Simulation summary

YZr₃N₄ (Pm3̄m) was studied in r²SCAN, where its bulk elastic modulus equals 239 GPa.
ordered In₀.₅GaAl₀.₅O₃ (P1̄) was studied in r2SCAN+rVV10, where its bulk elastic modulus equals 173 GPa.
Nd₂Cd₇ (P3̄m1) was studied in r²SCAN, where its bulk elastic modulus equals 59 GPa.
Within r²SCAN, BaMn₃O₆ (C2) is found to have a bulk elastic modulus of 124 GPa.
Within r2SCAN+rVV10, LaAg₅Cd₇ (Imm2) is found to have a bulk elastic modulus of 81 GPa.
Na2NiH4 (I4/mmm) was studied in r²SCAN, where its bulk elastic modulus equals 25 GPa.
Ag3AuCd (Cm) was studied in r²SCAN, where its bulk elastic modulus equals 106 GPa.
Within r2SCAN+D4, alpha-ZrNI (Pmmn) is found to have a bulk elastic modulus of 37 GPa.